First-principles data

compound; system; method; remark; bulk energy of the parent phase with respect to monoclinic P21/c bulk [meV per cation]
slab model of the orthorhombic Pca21 Hf0.5Zr0.5O2 (101) surface (free-standing, 8 cation layers); [001] polar axis, Hf and Zr on alternating atomic planes, H2O adsorbed on both surfaces at 1 per 37 Å² each; LDA on r2SCAN+rVV10 geometries; not checked against measurements; 43.3